{"formula": "N/Mo(110) at a coverage of 4.8 atoms/nm²", "case": "recoil ejection of Mo from the surface, outward normal kick, Mo site with 10 Mo-Mo and 2 Mo-N bonds to the surface, 0.94 Å down from the uppermost atom, 0.84 nm² surface cell at 0 K", "xc": "r²SCAN", "mean length of its Mo-Mo bonds to the surface before the kick [Å]": 2.96, "mean Mo–N anchoring bond length, pre-kick [Å]": 2.04, "initial Bader charge of the Mo recoil atom [e]": 0.61, "mean Bader charge on the bonded Mo neighbors before the kick [e]": 0.23, "mean Bader charge on the bonded N neighbors before the kick [e]": -1.16}